C₂Hf₄PSi (P6̄m2, #187) by AM05 -> formation energy -1.01 eV per atom
InN₆Sc₄Y (Pmmm, #47) by vdW-DF3-opt2 -> formation energy -1.71 eV per atom
MoGe2 (P6222) by PBEsol -> formation energy -0.20 eV per atom
Mo₂P₄TaTi (Amm2, #38) by r²SCAN+SOC -> formation energy -0.90 eV per atom
Cu2SnSb (R3m) by r²SCAN -> formation energy 0.17 eV per atom
As₃PS₆ (Pm, #6) by PET-OMat-S+D3(BJ) (machine-learned potential) (remark: doubtful: it relaxed to a cell whose proportions differ from the given one's by over 8%) -> formation energy -0.18 eV per atom
Sr2Au (Cmce) by HSE06 -> formation energy -0.47 eV per atom
BiCs₂LaSe₄ (P2/m, #10) by vdW-DF-cx -> formation energy -1.46 eV per atom
Ba₃In₂O₆ (I4/mmm, #139) by LDA (remark: doubtful: it includes the strain energy of another functional's geometry) -> formation energy -2.52 eV per atom
F₄K₂Nb (I4/mmm, #139) by r²SCAN-L -> formation energy -2.38 eV per atom
NaAlH4 (Cmcm) by PET-OMat-S (machine-learned potential) -> formation energy -0.15 eV per atom; vs measured: NaAlH4 (I41/a): formation enthalpy = -27 kcal/mol, or -0.195 eV/atom (298 K)
Ba₂H₆Mg (P3̄m1, #164) by PBEsol -> formation energy -0.52 eV per atom
Pb2Si (I-4m2) by HSE06 -> formation energy 0.41 eV per atom
BaHfBi2 (R-3m) by PET-OMat-S (machine-learned potential) -> formation energy -0.45 eV per atom
Cs₂InO₄Tl (P2/m, #10) by r²SCAN -> formation energy -1.34 eV per atom
Cd₃SSe₂ (Cc, #9) by MACE-MPA-0 (machine-learned potential) -> formation energy -0.64 eV per atom
CaMgO₆SrTe (Cm, #8) by MACE-MPA-0+D3(BJ) (machine-learned potential) -> formation energy -2.59 eV per atom
AlCsSi (P6̄m2, #187) by WC -> formation energy -0.02 eV per atom
Au₂Co₂Mo (P3̄m1, #164) by HSE06 -> formation energy 0.12 eV per atom
KP₂Pd₂ (I4/mmm, #139) by PBEsol -> formation energy -0.47 eV per atom
Cl₂HTl (R3̄m, #166) by PET-MAD-S 1.6 (machine-learned potential) -> formation energy -0.85 eV per atom
AgPt₂Zr (I4/mmm, #139) by HSE06 -> formation energy -0.87 eV per atom
Cd2HgSSe2 (P3m1) by AM05 (remark: doubtful: it includes the strain energy of another functional's geometry) -> formation energy -0.44 eV per atom
Al₃As₄GaO₄Zn₄ (P1, #1) by PBEsol -> formation energy -0.93 eV per atom
C₂SiTi₄Zn (P6̄m2, #187) by vdW-DF-C09 (remark: doubtful: it includes the strain energy of another functional's geometry) -> formation energy -0.79 eV per atom
CuNi₃Pt₂ (C2/m, #12) by PBEsol -> formation energy -0.01 eV per atom
BaPdSiZn₂ (I4mm, #107) by AM05 -> formation energy -0.40 eV per atom
AlBaCu₂ (R3̄m, #166) by r²SCAN -> formation energy -0.23 eV per atom
Sr2RuAuSi2 (P-4m2) by WC (remark: doubtful: it includes the strain energy of another functional's geometry) -> formation energy -0.46 eV per atom
CaFI (P4/nmm, #129) by PET-MAD-S 1.6 (machine-learned potential) -> formation energy -3.16 eV per atom
BePbSn₂Te₄ (P2/m, #10) by PBEsol -> formation energy -0.12 eV per atom
K₂PtS₂ (Cmc2₁, #36) by HSE06 -> formation energy -1.07 eV per atom